First-principles data

## CdZn5O6 (space group C2/m, No. 12), neutral antisite Cd on the Zn sublattice (site 3 of 3), 24-atom cell
HSE results
calculated widest band gap in the vicinity of the Fermi level: 2.041 eV
calculated HOMO-LUMO energy gap ΔE_HL: 2.041 eV

## TaOI2, nanosheet
HISS results
calculated widest band gap in the vicinity of the Fermi level: 2.310 eV
calculated HOMO-LUMO energy gap ΔE_HL: 2.310 eV